First-principles data

monoclinic hafnia (#14), defect pair of calcium replacing hafnium and sulfur replacing oxygen, charge +1, spin 1/2, on the O site with 3 Hf at a mean 2.08 Å, about C1 symmetry, nucleus: O with 3 Hf at 2.04 to 2.13 Å, 2.62 Å from the atom with the most spin by DD-PBE0 on HSE06 geometries (remark: this charge is never the stable one) → ¹⁷O isotropic hyperfine coupling constant -11.0 MHz, ¹⁷O anisotropic HFCC A_aniso (A∥ = A_iso + 2A_aniso) -5.78 MHz, ¹⁷O NQCC 0.87 MHz, net spin within the atom's Voronoi cell 0.037 electrons
β-Ga2O3 (C2/m), Fe on Ga's site next to Mg on Ga's site, charge 0, spin 2, on the Ga site with 6 O at a mean 2.00 Å and the Ga site with 6 O at a mean 2.00 Å, about C1 symmetry, nucleus: O with 2 Ga at 1.83 to 1.84 Å and 1 Fe at 1.97 Å, 1.97 Å from the atom with the most spin by PBEsol on HSE06 geometries → ¹⁷O isotropic hyperfine coupling constant -25.0 MHz, ¹⁷O anisotropic HFCC A_aniso (A∥ = A_iso + 2A_aniso) -2.25 MHz, ¹⁷O NQCC 5.34 MHz, net spin within the atom's Voronoi cell 0.170 electrons
HZO (HfZrO₄) (#7), defect pair of silicon replacing hafnium and an oxygen monovacancy, polar orthorhombic phase, Hf and Zr in alternate (001) planes, charge -1, spin 1/2, on the O site with 2 Hf and 1 Zr at a mean 2.11 Å, about C1 symmetry, nucleus: O with 1 Si at 1.73 Å, 1 Hf at 2.09 Å and 1 Zr at 2.28 Å, 1.73 Å from the atom with the most spin by DD-PBE0 on HSE06 geometries → ¹⁷O isotropic hyperfine coupling constant -14.5 MHz, ¹⁷O anisotropic HFCC A_aniso (A∥ = A_iso + 2A_aniso) -5.48 MHz, net spin within the atom's Voronoi cell 0.036 electrons
bixbyite indium(III) oxide (#206), vanadium replacing indium, charge +1, spin 1/2, on the In site with 6 O at a mean 2.19 Å, about C2 symmetry, nucleus: O with 1 V at 1.88 Å and 3 In at 2.26 to 2.38 Å, 1.88 Å from the atom with the most spin, mean of 2 alike by DD-PBE0 on HSE06 geometries → ¹⁷O isotropic hyperfine coupling constant 4.95 MHz, ¹⁷O anisotropic HFCC A_aniso (A∥ = A_iso + 2A_aniso) -2.38 MHz, ¹⁷O NQCC -2.38 MHz, net spin within the atom's Voronoi cell -0.025 electrons
MgO (Fm-3m), Li on Mg's site next to N on O's site, charge +3, spin 1/2, about Cs symmetry, nucleus: O with 6 Mg at 2.09 to 2.15 Å, 2.56 Å from the atom with the most spin by r²SCAN on HSE06 geometries (remark: in a test radical the isotropic part was over 25% off the all-electron value) → ¹⁷O isotropic hyperfine coupling constant -3.76 MHz, ¹⁷O anisotropic HFCC A_aniso (A∥ = A_iso + 2A_aniso) -5.28 MHz
rutile TiO2 (P42/mnm), Os on Ti's site, charge +3, spin 1/2, about D2h symmetry, nucleus: O with 1 Os at 1.88 Å and 2 Ti at 2.07 to 2.09 Å, 1.88 Å from the atom with the most spin, mean of 4 alike by r²SCAN on HSE06 geometries (remark: in a test radical the isotropic part was over 25% off the all-electron value) → ¹⁷O isotropic hyperfine coupling constant -8.38 MHz, ¹⁷O anisotropic HFCC A_aniso (A∥ = A_iso + 2A_aniso) -13.5 MHz
hafnium silicate (HfSiO₄) (#141), defect pair of silicon on the hafnium site and yttrium replacing hafnium, charge 0, spin 1/2, about Cs symmetry, nucleus: O with 1 Si at 1.70 Å and 1 Y at 2.50 Å, with the most spin by DD-PBE0 on HSE06 geometries (remark: a lower, rearranged state exists) → ¹⁷O isotropic hyperfine coupling constant -45.8 MHz, ¹⁷O anisotropic HFCC A_aniso (A∥ = A_iso + 2A_aniso) -131 MHz, ¹⁷O NQCC -14.9 MHz, net spin within the atom's Voronoi cell 0.887 electrons
alpha-Al2O3 (R-3c), Ca on Al's site next to Cl on O's site, charge +2, spin 1, about C1 symmetry, nucleus: O with 3 Al at 1.88 to 1.95 Å, 1 O at 2.13 Å and 1 Ca at 2.18 Å, 5.85 Å from the atom with the most spin by HSE06 → ¹⁷O isotropic hyperfine coupling constant -33.5 MHz, ¹⁷O anisotropic HFCC A_aniso (A∥ = A_iso + 2A_aniso) -37.1 MHz, ¹⁷O NQCC -7.16 MHz, ηQ 0.32, net spin within the atom's Voronoi cell 0.446 electrons, s-projected spin magnetization within the atom's PAW sphere 0.011 electrons
baddeleyite (zirconium dioxide), iridium replacing zirconium, charge +3, spin 2, about C1 symmetry, nucleus: O with 3 Zr at 2.17 to 2.24 Å, 2.92 Å from the atom with the most spin by r²SCAN on HSE06 geometries (remark: in a test radical the isotropic part was over 25% off the all-electron value) → ¹⁷O isotropic hyperfine coupling constant -22.2 MHz, ¹⁷O anisotropic HFCC A_aniso (A∥ = A_iso + 2A_aniso) -28.0 MHz
wurtzite ZnO (P63mc), Ag on Zn's site next to Mg on Zn's site, charge +1, spin 1, about C1 symmetry, nucleus: O with 3 Zn at 1.96 to 2.01 Å and 1 Ag at 2.08 Å, 2.08 Å from the atom with the most spin by r²SCAN on HSE06 geometries (remark: in a test radical the isotropic part was over 25% off the all-electron value) → ¹⁷O isotropic hyperfine coupling constant -16.0 MHz, ¹⁷O anisotropic HFCC A_aniso (A∥ = A_iso + 2A_aniso) -11.6 MHz
cubic yttria (#206), chlorine replacing oxygen, charge -1, spin 1, about C1 symmetry, nucleus: O with 4 Y at 2.23 to 2.28 Å, 6.76 Å from the atom with the most spin by PBEsol on HSE06 geometries → ¹⁷O isotropic hyperfine coupling constant -6.92 MHz, ¹⁷O anisotropic HFCC A_aniso (A∥ = A_iso + 2A_aniso) -1.61 MHz, ¹⁷O NQCC -0.79 MHz, net spin within the atom's Voronoi cell 0.062 electrons
rutile germania, manganese replacing germanium, charge 0, spin 3/2, about D2h symmetry, nucleus: O with 3 Ge at 1.88 to 1.92 Å, 4.32 Å from the atom with the most spin, mean of 2 alike by r²SCAN on HSE06 geometries (remark: in a test radical the isotropic part was over 25% off the all-electron value) → ¹⁷O isotropic hyperfine coupling constant 0.39 MHz, ¹⁷O anisotropic HFCC A_aniso (A∥ = A_iso + 2A_aniso) 0.21 MHz
rutile SnO2 (P42/mnm), Al on Sn's site next to Sb on Sn's site, charge +1, spin 1/2, about C1 symmetry, nucleus: O with 1 Al at 2.12 Å and 2 Sn at 2.22 Å, with the most spin by PBEsol on HSE06 geometries → ¹⁷O isotropic hyperfine coupling constant -18.1 MHz, ¹⁷O anisotropic HFCC A_aniso (A∥ = A_iso + 2A_aniso) -68.8 MHz, ¹⁷O NQCC -3.41 MHz, net spin within the atom's Voronoi cell 0.482 electrons
quartz (silica) (#154), defect pair of boron replacing silicon and lithium at an interstitial site, charge +1, spin 1/2, about C1 symmetry, nucleus: O with 2 Si at 1.60 to 1.62 Å, 2.61 Å from the atom with the most spin by r²SCAN on HSE06 geometries (remark: in a test radical the isotropic part was over 25% off the all-electron value) → ¹⁷O isotropic hyperfine coupling constant -5.00 MHz, ¹⁷O anisotropic HFCC A_aniso (A∥ = A_iso + 2A_aniso) -5.32 MHz
zirconium silicate (ZrSiO₄) (#141), aluminum replacing silicon, charge +1, spin 1, about C2 symmetry, nucleus: O with 1 Si at 1.63 Å and 2 Zr at 2.14 to 2.28 Å, 2.81 Å from the atom with the most spin, mean of 2 alike by r²SCAN on HSE06 geometries (remark: a lower, rearranged state exists; in a test radical the isotropic part was over 25% off the all-electron value) → ¹⁷O isotropic hyperfine coupling constant -2.24 MHz, ¹⁷O anisotropic HFCC A_aniso (A∥ = A_iso + 2A_aniso) -3.18 MHz
A-lanthana, carbon replacing oxygen, charge 0, spin 1, on the O site with 6 La at a mean 2.73 Å, about C2h symmetry, nucleus: O with 4 La at 2.37 to 2.43 Å, 3.14 Å from the atom with the most spin, mean of 4 alike by PBEsol on HSE06 geometries → ¹⁷O isotropic hyperfine coupling constant -1.49 MHz, ¹⁷O anisotropic HFCC A_aniso (A∥ = A_iso + 2A_aniso) -1.68 MHz, ¹⁷O NQCC -0.55 MHz, net spin within the atom's Voronoi cell 0.030 electrons